* CdO3V (Pnma): r2SCAN+U effective density of valence states at 300 K 5.9e+19 per cm³, distance to the next valence band of its spin 0.00 eV, distance to the valence top of the other spin 1.59 eV